With r²SCAN+rVV10, we obtain for Hf₇O₁₁N₂ in P1 a formation enthalpy of -3.48 eV per atom. With r²SCAN linear response, mean field, we obtain for LaBi₃Fe₄O₁₂ in R3c a mean-field T_N from linear-response exchange constants of 920 K. With DD-r²SCANH with spin-orbit coupling, we obtain for lead(II) metasilicate in P2₁2₁2₁ a computed band gap E_g of 5.56 eV. Calculations on MoGaB in Cmcm with r2SCAN yield a magnetization M of 0.00 μB per atom.